Computed values

Q: What does r2SCAN+rVV10 with HSE06 band edges give for Sb2Se3(101) grown on BaTi2O5(10-1)?
A: The valence offset (film less substrate) is 1.62 eV and the conduction offset (film less substrate) is -0.611 eV.

Task: estimate the r2SCAN+rVV10 with HSE06 band edges result for Cmcm Ta3N5(110) on Cmc21 Bi2SiO5(100).
Answer: valence offset (film less substrate) 1.43 eV and conduction offset (film less substrate) -0.0718 eV